DFT results

InGaZnO4 in P2/m, interstitial O, Ga and Zn ordered in rows, charge 0, on the O site with 1 Ga at 1.94 Å and 3 In at 2.21 to 2.23 Å, atom: O with 2 Ga at 1.87 to 1.90 Å and 1 Zn at 1.97 Å, 4.7 Å from the defect | PBEsol ΔSCF on r2SCAN geometries (remark: such values missed their lab check) | O 1s binding energy shift with respect to the corresponding site in the pristine bulk: -0.20 eV | O 1s core-level binding energy shift relative to the average over O sites in the perfect crystal: 0.07 eV